When Ga2SSe2 (space group Imm2) (+1% biaxial strain parallel to (001)) is calculated with PET-OMat-S (machine-learned potential), the volume is 25.7 Å³/atom.